Calculated properties

AlGa4As4Sb (space group R3m), neutral Al antisite on the Ga site (Al_Ga) (site 4 of 4), 30-atom simulation cell; DFT-r2SCAN; mean radial displacement of the defect's first coordination shell (positive outward) -0.001 Å; displacement d_max of the most displaced host atom 0.002 Å
Al6MoZr (space group P4/mmm); DFT-PBEsol; near-Fermi-level density of states (DOS, window half-width ≈ 0.4 eV) 0.406 states/eV per atom